Calculated properties

r2SCAN gives the (001) surface of CaInTe2 (space group P4/mmm) (remark: on the CaTe side of (001), O next to Ca, H to Te) a ΔE‡_diss from H2O(g) (r²SCAN) of 0.90 eV, a r2SCAN activation energy for dissociation of adsorbed H2O of 1.61 eV, an E_TS for H2O dissociation in r2SCAN of 0.9 eV and an adsorption energy ΔE_ads of H2O dissociated into neighboring fragments, calculated with r2SCAN of 0.82 eV.
r2SCAN gives Ni5PtN2(010) (space group Cmmm, orthorhombic) (remark: on (010), O next to Ni, H to N) a ΔE‡_diss from H2O(g) (r²SCAN) of 0.47 eV, a r2SCAN activation energy for dissociation of adsorbed H2O of 0.87 eV, an E_TS for H2O dissociation in r2SCAN of 0.47 eV and an adsorption energy ΔE_ads of H2O dissociated into neighboring fragments, calculated with r2SCAN of -0.08 eV.